Q: What does DFT (PBEsol) give for substitutional tellurium on the selenium site in orthorhombic perovskite copper selenite (12.5% Te)?
A: The net spin moment of the cell is 7.999 μB and the largest spin moment on one atom is 0.586 μB.

Task: estimate the r2SCAN+rVV10 result for substitutional magnesium on the germanium site in half-Heusler TiPtGe (#216) (1 in 8).
Answer: net spin moment of the cell 2 μB and largest spin moment on one atom 0.617 μB

Q: What does DFT (r2SCAN) give for substitutional arsenic on the silicon site in barium disilicide (#212) (1 in 16) (remark: doubtful: the moment doesn't fit the electron count, so bands are partly filled on this k-mesh)?
A: The net spin moment of the cell is 0.778 μB and the largest spin moment on one atom is 0.060 μB.

Q: What does DFT-LDA give for Nb substituting for W (next to 6 Se) in W3MoSe3Te5 (P3m1) (1 in 9) (remark: doubtful)?
A: The net spin moment of the cell is 0.011 μB and the largest spin moment on one atom is 0.002 μB.

Task: estimate the DFT (PBEsol) result for the neutral ruthenium vacancy in YMnRuC2 (#119) (25-atom cell) (remark: doubtful).
Answer: net spin moment of the cell 2.873 μB

Q: What does TM give for substitutional fluorine on the oxygen site (site 2 of 3) in nickel orthovanadate (#64) (1 in 16) (remark: doubtful)?
A: The net spin moment of the cell is 11 μB and the largest spin moment on one atom is 1.576 μB.

Task: estimate the r2SCAN+rVV10 result for substitutional bismuth on the cobalt site (site 1 of 2) in tavorite LiCoSO4F (1 in 4).
Answer: net spin moment of the cell 8 μB and largest spin moment on one atom 2.452 μB

Task: estimate the r2SCAN+rVV10 result for substitutional palladium on the scandium site in thortveitite-type scandium disilicate (25% Pd).
Answer: net spin moment of the cell 1 μB and largest spin moment on one atom 0.653 μB

Task: estimate the DFT (r2SCAN) result for substitutional oxygen on the fluorine site in rutile magnesium fluoride (#136) (3.12% O).
Answer: net spin moment of the cell 1 μB and largest spin moment on one atom 0.806 μB

Task: estimate the WC result for substitutional magnesium on the sodium site in monoclinic sodium hydroxide (#11) (1 in 8) (remark: doubtful).
Answer: net spin moment of the cell 0.125 μB and largest spin moment on one atom 0.001 μB

Q: What does N12 give for the neutral tellurium vacancy (site 5 of 6) in TaTe3 (#11) (32-atom cell) (remark: doubtful)?
A: The net spin moment of the cell is 0.001 μB.

Task: estimate the r2SCAN-L result for Ge substituting for B in Be2H4BNO3F2 (R3) (1 in 4).
Answer: net spin moment of the cell 1 μB and largest spin moment on one atom 0.340 μB